r2SCAN meta-GGA gives Li2TlGaTe4 (I-4) (-1% uniaxial strain along [001]) an E$_{strain}$ of 0.202 meV per atom and a uniaxial tensile stress (negative in compression) of -0.197 GPa.

r2SCAN meta-GGA predicts that TaSi$_2$C$_3$ (P3m1) (+2% axial strain in the [0001] direction) has an a of 3.153 Å, a cell parameter along the c axis of 8.212 Å, a mass density of 6.414 g/cm3, an average nearest-neighbour interatomic distance of 1.939 Å, a shortest C–neighbor distance in the first coordination shell of 1.910 Å and a first-shell C bond distance (max.) of 2.200 Å.

DFT (PBEsol) predicts that NbAl7 (Fm-3m) has a bulk modulus B$_0$ of 106 GPa.

r2SCAN meta-GGA gives GaAl3N2Sb2 (Cmm2) (remark: without LO-TO splitting) a highest optical phonon frequency at Γ of 759 1/cm.

In experiments on unstrained HfSe3 (P21/m), the highest zone-centre phonon is 296 cm⁻¹ (298 K, Ag mode, Raman). r²SCAN+D3(BJ) gives HfSe$_3$ (P2$_1$/m) (-0.75% axial strain in the [010] direction) (remark: without LO-TO splitting) a highest optical phonon frequency at Γ of 293 1/cm.

In experiments on LaYO3 (Pnma), the static permittivity is 29 (film, La2O3 and Y2O3 combined 1:1). r²SCAN+D3(BJ)-ATM gives perovskite LaYO$_3$ (under 9 GPa) a static dielectric constant ε$_0$ of 30.7.

SevenNet-0 (machine-learned potential) gives KNCO (R3m) an E$_{form}$ of -1.08 eV per atom.

HISS+SOC gives ZrVSi (P4/nmm) a theoretical bandgap of 0.00 eV.

BEEF-vdW gives Ti$_4$AuGaC$_2$ (P$\bar{6}$m2) a volume per atom of 14.0 Å3/atom.

DFT (PBEsol) gives Ga2AlP2Sb (Cm) (remark: doubtful) an orientationally averaged effective hole mass (harmonic average) of 0.183 mₑ.

r²SCAN+SOC predicts that Cu$_2$HgGeSe$_2$Te$_2$ (Fmm2) (-1.6% biaxial strain parallel to (010)) has a DOS within ~0.2 eV of E$_F$ of 0.046 states/eV per atom.

PET-OMAD-S (machine-learned potential) gives B12AsP (R3m) a shear sound speed (polycrystalline) of 7.304 km s⁻¹ and a Debye characteristic temperature from elastic data of 1149 K.